Formula & Symmetry & Case & Functional & Remark & Mean B–O distance (defect B to 2 O neighbours) [Å] \\
\hline
quartz (SiO$_2$) & P3$_2$21 & K$_{i}$–B$_{Si}$ pair, q = 0, point group C1 & HSE06 at r2SCAN's lattice & the structure may be metastable in r2SCAN & 1.430 \\